Computed values

With DFT-r2SCAN, we obtain for ClO₄PbTc (Pmn2₁) an electric field gradient (EFG) Vzz at chlorine nuclei of -3.88 ×10²¹ V/m², a η of the EFG at Cl of 0.87, an absolute value of eQV_zz/h at the chlorine nucleus of 7.67 MHz and a highest zero-field quadrupole resonance frequency of the Cl nuclei of 4.29 MHz.

Calculations on PbGe3Br8 (R-3m) with r2SCAN+rVV10 yield a VB1–VB2 splitting of 0.02 eV.